Calculated properties

When a Pb-for-Sn substitution (next to 1 Ge, 2 Si and 1 Sn) in ordered Sn0.4Ge0.2Si0.4 (#2) (1 in every 12 substituted) is calculated with GGA-PBEsol, the substitution energy is 0.59 eV.